Within EAM (force field), the Ni-Al compound Ni$_3$Al$_4$ in C2/m, no. 12 is found to have a cell volume per atom of 13.9 Å3/atom.
Within DFT-r2SCAN, Ti$_4$CN$_3$(11$\bar{2}$0) surface in R$\bar{3}$m, no. 166 (6.0 Å thick) is found to have a surface energy of 3.20 J/m².
The (110) surface plane of Ta-W-Mo compound Ta$_2$W$_2$Mo in I4mm, no. 107 (6.8 Å thick) was studied in DFT-PBE, where its WF equals 4.72 eV.
A (100) film of Co4Pd3 (about 10 Å thick ({211} on the underlying cubic axes)) was studied in DFT (LDA), where its magnetic moment per atom equals 1.15 Bohr magnetons per atom.